Computed values

r²SCAN run on B3InP2Sb2 (No. 160) finished: computed minimum vertical band gap = 0.221 eV
r2SCAN+rVV10 run on Mg3GeO4 (Cm) finished: average distance from the Mg site to its 4 nearest neighbors = 2.077 Å
r²SCAN run on CdGe2O7Sn (No. 5), -0.8% biaxial strain parallel to (001) finished: cell parameter a = 6.857 Å, unit-cell parameter b = 8.600 Å, length of lattice vector c = 4.902 Å, volumetric mass density = 5.732 g/cm^3, ⟨dNN⟩ = 1.815 Å, min. Sn–1NN distance = 2.039 Å
vdW-DF-C09 run on CdPbSSe (No. 160), +1.5% biaxial strain parallel to (0001) finished: conduction-band effective mass = 0.21 m_0
r²SCAN run on ClCsO3 (No. 62), +1.2% biaxial strain parallel to (001) (remark: doubtful) finished: conduction-band effective mass = 2.19 m_0
r2SCANh run on ordered SnS0.5Se0.5 (No. 31), at 6 GPa finished: computed electronic band gap = 0.99 eV
LDA run on ordered Ga0.25Al0.75As0.75Sb0.25 (No. 8), +4.5% shear deformation between [001] and [010] finished: directional harmonic mean hole mass ⟨1/mh*⟩⁻¹ = 0.174 m_0, E_strain = 6.285 meV atom⁻¹, shearing stress = 1.878 GPa
PBE run on Sn3HfO8 (R-3) finished: lowest Γ-point phonon frequency excluding acoustic modes (imaginary reported as negative) = -117.6 1/cm
MACE-MPA-0+D3(BJ) (machine-learned potential) run on ordered In0.75Ga0.25Se (No. 156) finished: C44 = 8.86 GPa
PET-OMat-S+D3(BJ) (machine-learned potential) run on ordered Mg0.25Zn0.75O (No. 121), +1.5% biaxial strain parallel to (100) (remark: without LO-TO splitting) finished: maximum zone-center phonon frequency (no LO-TO splitting) = 534 1/cm
r²SCAN run on AlBi3O6 (No. 146) finished: conduction-band effective mass = 1.41 m_0
PET-OMAD-S (machine-learned potential) run on ordered Ba0.5Sr0.5TiO3 (No. 6), uniaxial strain ∥ [100]: +3%, transverse dimensions constant finished: E_strain = 4.491 meV atom⁻¹, uniaxial stress σ (positive in tension) = 3.548 GPa
LDA run on ordered W0.25Mo0.75S0.75Se1.25 (No. 156), +2.4% biaxial strain parallel to (0001) (remark: doubtful: the gap is so narrow that the bands may be inverted) finished: conduction-band effective mass = 0.75 m_0
SCAN run on alpha-MoSi2 (I4/mmm) finished: DOS within ~0.2 eV of EF = 0.069 states/eV per atom
SCAN run on ordered MoS1.5Se0.5, 2D sheet, +1% in-plane biaxial strain (remark: doubtful) finished: CBM depth below vacuum = 4.66 eV
RPBE run on ordered HfSe0.75S1.25, 2D sheet, +2.4% in-plane biaxial strain finished: ionization energy = 5.97 eV